First-principles data

Within PBEsol+D3(BJ), CuAu-ordered Ga₀.₅Al₀.₅As is found to have a structural energy difference relative to the Pmc21 form of -7.88 meV/atom.
TiVO₄ in I4̄m2, no. 119 (initial structure: F₂₂₂) was studied in DFT-PBE (remark: doubtful: it includes the strain energy of another functional's geometry), where its structural energy difference relative to the Pmc21 form equals 35.26 meV/atom.